DFT results

According to PET-OMat, by classical dynamics at 300 K, TbYSb2 (P4/mmm) (temperature: 1200) has a coefficient of linear thermal expansion (CLTE) at 300 K from MD simulations using a universal machine-learning potential of 12.1 ppm/°C.

According to PET-MAD, by classical dynamics at 300 K, PdPt3Sc4O14 (R-3m) (temperature: 1600) has a coefficient of linear thermal expansion (CLTE) at 300 K from MD simulations using a universal machine-learning potential of 10.0 ppm/°C.

According to PET-MAD, by classical dynamics at 300 K, NiP3 (Im-3) (temperature: 1200) has a coefficient of linear thermal expansion (CLTE) at 300 K from MD simulations using a universal machine-learning potential of 10.4 ppm/°C.

According to PET-OMat, by classical dynamics at 300 K, Al13O20 (C2/m) (temperature: 1600) has a coefficient of linear thermal expansion (CLTE) at 300 K from MD simulations using a universal machine-learning potential of 8.7 ppm/°C.

According to PET-OMat, by classical dynamics at 300 K, Ba2SrUO6 (Fm-3m) (temperature: 2400) has a coefficient of linear thermal expansion (CLTE) at 300 K from MD simulations using a universal machine-learning potential of 12.4 ppm/°C.

At the PET-OMat, by classical dynamics at 300 K level, La2CeYTi2O10 (Pm) (temperature: 1600) shows a coefficient of linear thermal expansion (CLTE) at 300 K from MD simulations using a universal machine-learning potential of 11.1 ppm/°C.